C₃H₅AuClN in P2₁/m, under 0.5 GPa; HSE06+D3(BJ); volume 11.9 Å³ per atom